Computed values

r2SCAN on HSE06 geometries gives the Cl_O-F_O complex in monoclinic zirconium oxide (charge +1, spin 1/2, on the O site with 3 Zr at a mean 2.09 Å and the O site with 3 Zr at a mean 2.09 Å, about C1 symmetry, nucleus: Zr with 7 O at 2.05 to 2.28 Å, 3.18 Å from the atom with the most spin) (remark: not checked against measurements) a ⁹¹Zr nuclear quadrupole coupling constant (NQCC) of -10.1 MHz.